DFT results

An O atom (of a hydroxyl; neighbours In at 2.25 Å (which has 6 O), In at 2.25 Å (6 O), In at 2.63 Å (6 O); H at 0.972 Å; 0.97 Å from the defect) at interstitial H (charge +1; as a hydroxyl; nearest metals Ga at 2.5 Å, In at 2.5 Å, In at 2.6 Å, In at 2.6 Å and In at 3.1 Å) in amorphous InGaO_x (In/Ga = 3/1) was studied in HSE06 on r²SCAN geometries (remark: such values missed their lab check; a learned potential made the glass), where its quadrupole coupling C_Q of ¹⁷O equals -5.71 MHz and its field-gradient asymmetry η equals 0.47. Within r2SCAN, an O atom (bonded to 3 In and 1 Zn; 3.55 Å from the defect) at an O vacancy (charge 0; the missing O was bonded to 3 In; nearest metals In at 1.7 Å, In at 2.0 Å, In at 2.3 Å, Ga at 3.0 Å and Ga at 3.5 Å) in amorphous 3:2:1 indium-gallium-zinc oxide (remark: such values missed their lab check; a learned potential made the glass) is found to have a quadrupole coupling C_Q of ¹⁷O of -2.62 MHz and a field-gradient asymmetry η of 0.82. An O atom (bonded to 2 In and 1 Zn; 3.18 Å from the defect) at an O vacancy (charge +2; the missing O was bonded to 2 In and 1 Ga; nearest metals Ga at 1.8 Å, In at 2.4 Å, In at 2.6 Å, Zn at 3.2 Å and In at 3.5 Å) in amorphous In-Ga-Zn oxide (In:Ga:Zn = 5:1:6) was studied in LAK on r²SCAN geometries (remark: such values missed their lab check; a learned potential made the glass), where its quadrupole coupling C_Q of ¹⁷O equals 5.94 MHz. An O atom (bonded to 2 Ga and 1 Zn; 2.81 Å from the defect) at interstitial H (charge -1; as H on metal; nearest metals Ga at 1.6 Å, Ga at 2.4 Å, Zn at 3.0 Å, Zn at 3.2 Å and Zn at 3.3 Å) in amorphous Ga-Zn oxide (Ga:Zn = 1:2) was studied in HSE06 on r²SCAN geometries (remark: such values missed their lab check; a learned potential made the glass; usually not the lowest form at this charge; includes a lasting rearrangement of the glass), where its quadrupole coupling C_Q of ¹⁷O equals 4.94 MHz. Within r2SCAN, an O atom (neighbours Ga at 1.91 Å (which has 6 O), Ga at 1.98 Å (5 O), In at 2.05 Å (5 O), In at 2.55 Å (6 O); 2.38 Å from the defect) at an O vacancy holding one H (charge -1; as H on metal; the missing O was bonded to 2 In and 1 Ga; nearest metals Ga at 1.9 Å, In at 2.1 Å, In at 2.3 Å, In at 3.2 Å and Ga at 3.3 Å) in amorphous In-Ga oxide (In:Ga = 2:1) (remark: such values missed their lab check; a learned potential made the glass; metals trap two of the electrons, and in HSE06 such forms are almost never as stable as charge +1) is found to have a quadrupole coupling C_Q of ¹⁷O of 4.29 MHz and a field-gradient asymmetry η of 0.41. Within LAK on r²SCAN geometries, an O atom (bonded to 1 Ga and 3 Zn at 1.80 to 2.22 Å) in amorphous GaZnO_x (Ga/Zn = 1/1) (defect-free, quenched sample 5) (remark: such values missed their lab check; a learned potential made the glass) is found to have a quadrupole coupling C_Q of ¹⁷O of -2.93 MHz. Within HSE06 on r²SCAN geometries, an O atom (bonded to 3 In; 2.74 Å from the defect) at an O vacancy (charge +2; the missing O was bonded to 4 In; nearest metals In at 2.1 Å, In at 2.4 Å, In at 2.4 Å, In at 2.7 Å and In at 3.6 Å) in amorphous 10:1:1 indium-gallium-zinc oxide (remark: such values missed their lab check; a learned potential made the glass) is found to have a quadrupole coupling C_Q of ¹⁷O of 4.33 MHz. An O atom (bonded to 1 In and 2 Ga at 1.88 to 2.08 Å) in amorphous 2:3:1 indium-gallium-zinc oxide (defect-free, quenched sample 8) was studied in r²SCAN with semicore states (remark: such values missed their lab check; a learned potential made the glass), where its quadrupole coupling C_Q of ¹⁷O equals 3.44 MHz. Within r2SCAN, an O atom (bonded to 1 In and 3 Zn; 2.69 Å from the defect) at interstitial H (charge -1; as H on metal; nearest metals Zn at 1.6 Å, In at 1.9 Å, Zn at 2.2 Å, Zn at 3.1 Å and In at 3.2 Å) in amorphous InZnO_x (In/Zn = 1/5) (remark: such values missed their lab check; a learned potential made the glass; usually not the lowest form at this charge; includes a lasting rearrangement of the glass) is found to have a quadrupole coupling C_Q of ¹⁷O of -2.27 MHz and a field-gradient asymmetry η of 0.39. An O atom (bonded to 3 Ga; 2.64 Å from the defect) at an O vacancy holding one H (charge +1; as H on metal; the missing O was bonded to 3 Ga; nearest metals Ga at 1.7 Å, Ga at 1.8 Å, Ga at 2.6 Å, Ga at 3.3 Å and Ga at 3.4 Å) in amorphous Ga-Zn oxide (Ga:Zn = 5:1) was studied in HSE06 on r²SCAN geometries (remark: such values missed their lab check; a learned potential made the glass; includes a lasting rearrangement of the glass), where its quadrupole coupling C_Q of ¹⁷O equals 3.02 MHz. An O atom (bonded to 1 In, 1 Ga and 1 Zn; 3.76 Å from the defect) at interstitial H (charge +1; as a hydroxyl; nearest metals Ga at 2.4 Å, Ga at 2.6 Å, In at 2.8 Å, In at 3.1 Å and Zn at 3.3 Å) in low-density a-InGaZnO4 (ρ = 5.24 g/cm³) was studied in r2SCAN (remark: such values missed their lab check; a learned potential made the glass; includes a lasting rearrangement of the glass), where its quadrupole coupling C_Q of ¹⁷O equals 5.54 MHz and its field-gradient asymmetry η equals 0.46. An O atom (bonded to 3 In and 1 Zn; 3.24 Å from the defect) at an O vacancy holding two H (charge +2; as one H on metal and a hydroxyl; the missing O was bonded to 4 In; nearest metals In at 2.1 Å, In at 2.3 Å, In at 2.3 Å, In at 2.7 Å and Zn at 3.7 Å) in amorphous InZnO_x (In/Zn = 2/1) was studied in LAK on r²SCAN geometries (remark: such values missed their lab check; a learned potential made the glass), where its quadrupole coupling C_Q of ¹⁷O equals -1.85 MHz. An O atom (bonded to 1 Ga and 2 Zn at 1.84 to 1.94 Å) in amorphous 1:3:6 indium-gallium-zinc oxide (defect-free, quenched sample 7) was studied in r²SCAN with semicore states (remark: such values missed their lab check; a learned potential made the glass), where its quadrupole coupling C_Q of ¹⁷O equals 3.17 MHz. An O atom (bonded to 2 In and 1 Zn at 1.98 to 2.15 Å) in amorphous 2:1:3 indium-gallium-zinc oxide (defect-free, quenched sample 4) was studied in r²SCAN with semicore states (remark: such values missed their lab check; a learned potential made the glass), where its quadrupole coupling C_Q of ¹⁷O equals -3.58 MHz. Within LAK on r²SCAN geometries, an O atom (bonded to 3 Ga; 2.51 Å from the defect) at an O vacancy holding two H (charge 0; as two H on metals; the missing O was bonded to 1 In, 1 Ga and 1 Zn; nearest metals Zn at 2.1 Å, Ga at 2.2 Å, In at 2.6 Å, Ga at 2.8 Å and Zn at 3.1 Å) in amorphous In-Ga-Zn oxide (In:Ga:Zn = 1:4:1) (remark: such values missed their lab check; a learned potential made the glass) is found to have a quadrupole coupling C_Q of ¹⁷O of 4.30 MHz. Within LAK on r²SCAN geometries, an O atom (bonded to 1 In and 2 Ga; 2.90 Å from the defect) (the higher in coupling of 2 such) at an O vacancy holding two H (charge 0; as two H on metals; the missing O was bonded to 2 In and 1 Ga; nearest metals Ga at 1.9 Å, Ga at 2.7 Å, In at 2.9 Å, Ga at 3.2 Å and In at 3.3 Å) in amorphous InGaO_x (In/Ga = 1/2) (remark: such values missed their lab check; a learned potential made the glass) is found to have a quadrupole coupling C_Q of ¹⁷O of 4.80 MHz. Within LAK on r²SCAN geometries, an O atom (bonded to 2 Ga and 1 Zn; 3.89 Å from the defect) at interstitial H (charge -1; as a hydroxyl; nearest metals Ga at 2.5 Å, Ga at 2.7 Å, Ga at 3.1 Å, Ga at 3.3 Å and Ga at 3.3 Å) in amorphous GaZnO_x (Ga/Zn = 2/1) (remark: such values missed their lab check; a learned potential made the glass; metals trap two of the electrons; includes a lasting rearrangement of the glass) is found to have a quadrupole coupling C_Q of ¹⁷O of 4.81 MHz. Within LAK on r²SCAN geometries, an O atom (bonded to 3 In; 3.07 Å from the defect) at an O vacancy holding one H (charge -1; as H on metal; the missing O was bonded to 1 In and 2 Zn; nearest metals Zn at 1.8 Å, In at 2.4 Å, Zn at 2.4 Å, In at 3.4 Å and Zn at 3.7 Å) in amorphous InZnO_x (In/Zn = 1/1) (remark: such values missed their lab check; a learned potential made the glass; it may ionize in a larger cell; metals trap two of the electrons, and in HSE06 such forms are almost never as stable as charge +1) is found to have a quadrupole coupling C_Q of ¹⁷O of 5.42 MHz. An O atom (bonded to 3 Ga at 1.86 to 1.93 Å) (the highest in coupling of 3 such) in Ga2O3 (amorphous) (defect-free, quenched sample 5) was studied in r²SCAN with semicore states (remark: such values missed their lab check; a learned potential made the glass), where its quadrupole coupling C_Q of ¹⁷O equals 6.67 MHz. Within r2SCAN, an O atom (bonded to 3 Ga; 2.81 Å from the defect) at an O vacancy (charge +2; the missing O was bonded to 3 Ga; nearest metals Ga at 1.9 Å, Ga at 1.9 Å, Ga at 2.0 Å, Ga at 3.5 Å and Ga at 3.6 Å) in amorphous InGaO_x (In/Ga = 1/5) (remark: such values missed their lab check; a learned potential made the glass) is found to have a quadrupole coupling C_Q of ¹⁷O of 5.97 MHz and a field-gradient asymmetry η of 0.20. An O atom (bonded to 1 In and 2 Ga; 3.43 Å from the defect) at an O vacancy (charge +2; the missing O was bonded to 2 In and 1 Ga; nearest metals Ga at 2.0 Å, In at 2.4 Å, In at 2.4 Å, Zn at 3.1 Å and Ga at 3.3 Å) in amorphous 2:1:2 indium-gallium-zinc oxide was studied in r2SCAN (remark: such values missed their lab check; a learned potential made the glass), where its quadrupole coupling C_Q of ¹⁷O equals 5.13 MHz and its field-gradient asymmetry η equals 0.27. An O atom (bonded to 1 Ga and 3 Zn; 2.71 Å from the defect) at an O vacancy with one H 3.4 Å away (charge -1; as H on metal; the missing O was bonded to 1 Ga and 3 Zn; the metals nearest to the vacant site are Zn at 1.5 Å, Ga at 1.6 Å, Zn at 2.8 Å, Zn at 3.3 Å and Zn at 3.4 Å) in amorphous In-Ga-Zn oxide (In:Ga:Zn = 1:1:2) was studied in HSE06 on r²SCAN geometries (remark: such values missed their lab check; a learned potential made the glass; metals trap two of the electrons, and in HSE06 such forms are almost never as stable as charge +1), where its quadrupole coupling C_Q of ¹⁷O equals 2.36 MHz. An O atom (bonded to 3 In and 1 Zn; 3.16 Å from the defect) at interstitial H (charge +1; as a hydroxyl; nearest metals In at 2.5 Å, In at 2.6 Å, In at 2.7 Å, In at 2.8 Å and In at 3.2 Å) in amorphous InZnO_x (In/Zn = 5/1) was studied in LAK on r²SCAN geometries (remark: such values missed their lab check; a learned potential made the glass), where its quadrupole coupling C_Q of ¹⁷O equals -2.06 MHz. An O atom (bonded to 2 In and 1 Ga; 3.79 Å from the defect) at interstitial H (charge +1; as a hydroxyl; nearest metals In at 2.5 Å, Ga at 2.5 Å, Ga at 2.7 Å, Ga at 3.1 Å and Ga at 3.1 Å) in amorphous InGaO_x (In/Ga = 1/1) was studied in HSE06 on r²SCAN geometries (remark: such values missed their lab check; a learned potential made the glass; includes a lasting rearrangement of the glass), where its quadrupole coupling C_Q of ¹⁷O equals 5.03 MHz.